Computed values

ZrO2 (Pca2₁) doped with Si at 6.25% of the cation sublattice, (111) film at +1% biaxial strain, one quasi-random Zr30Si2O64 cell | HSE06 on r2SCAN+rVV10 geometries (remark: not checked against measurements; the polar phase is strongly distorted) | calculated energy gap (counting any defect levels) 5.42 eV
wz-AlN:Mg,Ta with 16.7% Mg and 8.33% Ta as percentages of all cation sites, (0001) film at +1% biaxial strain, one quasi-random Al36Mg8Ta4N48 cell | r²SCAN (remark: the same calculation in HSE06 missed its lab check) | calculated energy gap (counting any defect levels) 2.45 eV